Task: estimate the r²SCAN ΔSCF result for an added Cl atom (bonded to 3 Ti at 2.45 to 2.50 Å and 2 Hf at 2.57 to 2.62 Å; 1.5 Å into the orthorhombic Hf0.5Zr0.5O2 from the electrode's outer plane that the polarization points towards) at interstitial Cl (1.5 Å into the orthorhombic Hf0.5Zr0.5O2 from the electrode's outer plane that the polarization points towards) in a stack of TiN(111)/orthorhombic Hf0.5Zr0.5O2/TiN(111) stack with 5.6 additional O atoms per nm² (remark: atoms' shifts narrowly missed their lab check; one small model of the interface; the oxide has a head-to-head domain wall; includes a wider rearrangement of the stack; atoms move off their sites; the oxide's binding energies are probably too high).
Answer: Cl 2p3/2 BE (vs. E_F, calibrated to one measured line) 201.60 eV

Q: What does PBEsol ΔSCF on r²SCAN+rVV10 geometries give for a Cl atom (bonded to Cl) of intact adsorbed Cl2 on hydroxylated monoclinic HfO2(001), with 7.6 bridging OH per nm² (coverage 0.95 per nm²) (remark: its lab check passed, but had no case like this; less sure, as electrons probably drifted into a level that the hole pulls down)?
A: The Cl 2p3/2 binding energy (referenced to the vacuum level of the adsorbate-free surface, calibrated to one measured line) is 204.54 eV.

Q: What does RPBE ΔSCF on r²SCAN+rVV10 geometries give for a Cl atom (in Cl3Hf; bonded to Hf, and to 3 Ta of the surface; one of 2 alike) of the adsorbed product of the step HfCl4 → HfCl3* + Cl* on clean (110) surface of tantalum (surface coverage 0.81 nm⁻²) (remark: its lab check passed, but had no case like this; the product may have lower forms)?
A: The Cl 2p3/2 binding energy (referenced to the Fermi level, calibrated to one measured line) is 200.27 eV.

Q: What does HSE06 ΔSCF on r²SCAN+rVV10 geometries give for a Cl atom (in Cl2OS; bonded to S; Cl-S 2.43 Å) of reacted SOCl2 (turned into CH3Cl2OS (with CH3 from the slab, on Si)) on silylated SiO2 (α-cristobalite, (101) face) with 2.4 –OSi(CH₃)₃ and 2.4 residual OH per nm² (surface coverage 0.61 nm⁻²) (remark: its lab check passed, but had no case like this; one of several forms of this termination; other products may be lower)?
A: The Cl 2p3/2 binding energy (referenced to the vacuum level of the adsorbate-free surface, calibrated to one measured line) is 201.91 eV.

Task: estimate the r²SCAN ΔSCF on r²SCAN+rVV10 geometries result for a Cl atom (bonded to Cl) of intact adsorbed Cl2 on bare GaN(10-10) (coverage 1.01 per nm²) (remark: its lab check passed, but had no case like this; at best metastable, as a reacted form is lower; less sure, as electrons probably drifted into a level that the hole pulls down).
Answer: Cl 2p3/2 binding energy (referenced to the vacuum level of the adsorbate-free surface, calibrated to one measured line) 202.46 eV

Task: estimate the HSE06 ΔSCF on r²SCAN+rVV10 geometries result for a Cl atom (bonded to Ta; accepting 2 H bonds from O; one of 3 alike) of intact adsorbed TaCl5 on hydroxylated monoclinic ZrO2(-111) surface (4.5 bridging OH/nm²) (surface coverage 0.75 nm⁻²) (remark: its lab check passed, but had no case like this; a bond of the surface opens).
Answer: Cl 2p3/2 binding energy (referenced to the vacuum level of the adsorbate-free surface, calibrated to one measured line) 203.72 eV

Task: estimate the HSE06 ΔSCF on r²SCAN+rVV10 geometries result for a Cl atom (in Cl2Si; bonded to Si; one of 2 alike) of reacted SiCl2 (turned into Cl3Si (with Cl from the slab, on Si)) on (2×1)-reconstructed Si(100) surface with each dimer atom capped by one Cl (surface coverage 0.85 nm⁻²) (remark: its lab check passed, but had no case like this; other products may be lower).
Answer: Cl 2p3/2 binding energy (referenced to the vacuum level of the adsorbate-free surface, calibrated to one measured line) 205.07 eV

Task: estimate the r²SCAN ΔSCF on r²SCAN+rVV10 geometries result for a Cl atom (in ClMoO2; bonded to Mo) of reacted MoO2Cl2 (split into ClMoO2 (on Ni) and Cl (on Ni)) on clean (111) surface of nickel (surface coverage 1.20 nm⁻²) (remark: its lab check passed, but had no case like this; other products may be lower).
Answer: Cl 2p3/2 binding energy (referenced to the Fermi level, calibrated to one measured line) 198.47 eV

Q: What does r²SCAN ΔSCF on r²SCAN+rVV10 geometries give for a Cl atom (in Cl4W; bonded to W, and to 2 Co of the surface; Cl-W 2.43 Å, Cl-surface Co 2.49 to 2.55 Å) of reacted WCl6 (split into Cl4W (on Co) and 2 × Cl (on Co)) on bare Co(0001) (coverage 1.19 per nm²) (remark: its lab check passed, but had no case like this; other products may be lower)?
A: The Cl 2p3/2 binding energy (referenced to the Fermi level, calibrated to one measured line) is 199.07 eV.

Q: What does RPBE ΔSCF on r²SCAN+rVV10 geometries give for a Cl atom (in ClMoO2; bonded to Mo) of the adsorbed product of the step MoO2Cl2 → MoO2Cl* + Cl* on Mo(110) with half a monolayer of O adsorbed at three-fold hollows in a (2×1) pattern (surface coverage 0.89 nm⁻²) (remark: its lab check passed, but had no case like this; the product may have lower forms)?
A: The Cl 2p3/2 binding energy (referenced to the Fermi level, calibrated to one measured line) is 198.17 eV.

Q: What does r²SCAN ΔSCF on r²SCAN+rVV10 geometries give for a Cl atom (in Cl2OW; bonded to W, and to Rh of the surface) of reacted WOCl4 (split into Cl2OW (on Rh) and 2 × Cl (on Rh)) on bare Rh(111) (coverage 1.01 per nm²) (remark: its lab check passed, but had no case like this; other products may be lower)?
A: The Cl 2p3/2 binding energy (referenced to the Fermi level, calibrated to one measured line) is 198.82 eV.

Q: What does r²SCAN ΔSCF on r²SCAN+rVV10 geometries give for a Cl atom (bonded to 2 In of the surface) of reacted Cl2 (split into Cl (on O) and Cl (on In)) on bare bixbyite In2O3(111) (coverage 0.56 per nm²) (remark: its lab check passed, but had no case like this; other products may be lower)?
A: The Cl 2p3/2 binding energy (referenced to the vacuum level of the adsorbate-free surface, calibrated to one measured line) is 203.53 eV.

Q: What does HSE06 ΔSCF on r²SCAN+rVV10 geometries give for a Cl atom (bonded to In of the surface) of reacted SiCl4 (split into Cl3Si (on P) and Cl (on In)) on bare InP(110) (coverage 0.68 per nm²) (remark: its lab check passed, but had no case like this; other products may be lower)?
A: The Cl 2p3/2 binding energy (referenced to the vacuum level of the adsorbate-free surface, calibrated to one measured line) is 202.50 eV.

Task: estimate the PBEsol ΔSCF on r²SCAN+rVV10 geometries result for a Cl atom (bonded to Si, and to Zn of the surface) of intact adsorbed SiMe3Cl on fluorinated wurtzite ZnO(10-10) with 11.9 F per nm² (surface coverage 0.75 nm⁻²) (remark: its lab check passed, but had no case like this; the surface is metastable, as it has a lower form; at best metastable, as a reacted form is lower; a bond of the surface opens).
Answer: Cl 2p3/2 binding energy (referenced to the vacuum level of the adsorbate-free surface, calibrated to one measured line) 206.54 eV

Q: What does PBEsol ΔSCF on r²SCAN+rVV10 geometries give for a Cl atom (bonded to Si; one of 3 alike) of intact adsorbed SiCl4 on clean β-Si3N4(10-10) surface (surface coverage 0.76 nm⁻²) (remark: its lab check passed, but had no case like this; at best metastable, as a reacted form is lower)?
A: The Cl 2p3/2 binding energy (referenced to the vacuum level of the adsorbate-free surface, calibrated to one measured line) is 206.68 eV.

Task: estimate the r²SCAN ΔSCF on HSE06 geometries result for an added Cl atom (bonded to 1 Al at 2.32 Å; 0.2 Å into the GaAs from the interface) at an As dangling bond (backed by two Ga) with added Cl (charge 0; 0.5 Å into the GaAs from the interface) in a stack of Al2O3 on the As-terminated GaAs(001) surface (remark: atoms' shifts narrowly missed their lab check; one small model of the interface; the passivant doesn't stay bonded at the defect; the defect has rebonded away from its first site).
Answer: Cl 2p3/2 BE referenced to the GaAs VBM (calibrated to a single experimental peak) 198.08 eV

Task: estimate the RPBE ΔSCF on r²SCAN+rVV10 geometries result for a Cl atom (in Cl4W; bonded to W) of reacted WCl5 (split into Cl4W (on Ni and Si) and Cl (on Si)) on pristine (010) facet of Pnma NiSi (smallest lattice constant b) (surface coverage 0.89 nm⁻²) (remark: its lab check passed, but had no case like this; the thin slab distorts; the surface is metastable, as it has a lower form; other products may be lower; a charge-transfer final state, so the main line may lie higher).
Answer: Cl 2p3/2 binding energy (referenced to the Fermi level, calibrated to one measured line) 198.42 eV

Task: estimate the PBEsol ΔSCF on r²SCAN+rVV10 geometries result for a Cl atom (bonded to Ta of the surface; one of 3 alike) of reacted SnCl4 (split into Cl2Sn (on Ta) and 2 × Cl (on Ta)) on clean (100) facet of the cubic polymorph of TaN (distorted structure) (surface coverage 0.65 nm⁻²) (remark: its lab check passed, but had no case like this; the thin slab distorts; the surface is metastable, as it has a lower form; the slab is probably too thin, so it may be 0.4 eV off; other products may be lower).
Answer: Cl 2p3/2 binding energy (referenced to the Fermi level, calibrated to one measured line) 198.55 eV

Q: What does HSE06 ΔSCF on r²SCAN+rVV10 geometries give for a Cl atom (in Cl3Ga; bonded to Ga; one of 2 alike) of reacted GaCl3 (inserted into a surface Ge-Si bond) on Si0.5Ge0.5(100)-2×1 with 1 ML of H (one on every dimer atom) (surface coverage 0.82 nm⁻²) (remark: its lab check passed, but had no case like this; one random arrangement of the alloy; other products may be lower)?
A: The Cl 2p3/2 binding energy (referenced to the vacuum level of the adsorbate-free surface, calibrated to one measured line) is 203.13 eV.

Q: What does RPBE ΔSCF on r²SCAN+rVV10 geometries give for a Cl atom (bonded to Si) of intact adsorbed SiCl2 on 0.25 ML O(fcc)/Ir(111)-(2×2) (surface coverage 0.98 nm⁻²) (remark: its lab check passed, but had no case like this; a bond of the surface opens)?
A: The Cl 2p3/2 binding energy (referenced to the Fermi level, calibrated to one measured line) is 198.85 eV.

Q: What does r²SCAN ΔSCF on r²SCAN+rVV10 geometries give for a Cl atom (bonded to Ge of the surface) of reacted PCl3 (split into Cl2P (on Ge) and Cl (on Ge)) on clean Ge(100)-p(2×2) with buckled dimers (surface coverage 0.78 nm⁻²) (remark: its lab check passed, but had no case like this; other products may be lower)?
A: The Cl 2p3/2 binding energy (referenced to the vacuum level of the adsorbate-free surface, calibrated to one measured line) is 203.10 eV.

Q: What does PBEsol ΔSCF on r²SCAN+rVV10 geometries give for a Cl atom (in Cl2HSi; bonded to Si) of reacted SiHCl3 (split into Cl2HSi (on Ga and O) and Cl (on Ga)) on clean β-Ga2O3(010) surface (surface coverage 0.73 nm⁻²) (remark: its lab check passed, but had no case like this; the surface is metastable, as it has a lower form; other products may be lower)?
A: The Cl 2p3/2 binding energy (referenced to the vacuum level of the adsorbate-free surface, calibrated to one measured line) is 206.33 eV.

Q: What does PBEsol ΔSCF on r²SCAN+rVV10 geometries give for a Cl atom (in C3H7Cl2Si; bonded to Si) of reacted Si(nPr)Cl3 (split into C3H7Cl2Si (on Cu and O) and Cl (on Cu)) on bare Cu2O(111) surface (surface coverage 0.81 nm⁻²) (remark: its lab check passed, but had no case like this; another termination may be more stable; the surface is metastable, as it has a lower form; includes a rearrangement of the slab; other products may be lower)?
A: The Cl 2p3/2 binding energy (referenced to the vacuum level of the adsorbate-free surface, calibrated to one measured line) is 205.27 eV.

Task: estimate the r²SCAN ΔSCF on r²SCAN+rVV10 geometries result for a Cl atom (in Cl3Ti; bonded to Ti; one of 3 alike) of the adsorbed product of the step TiCl4 → TiCl3* + Cl* on clean (111) surface of silver (surface coverage 0.87 nm⁻²) (remark: its lab check passed, but had no case like this; the product may have lower forms).
Answer: Cl 2p3/2 binding energy (referenced to the Fermi level, calibrated to one measured line) 198.80 eV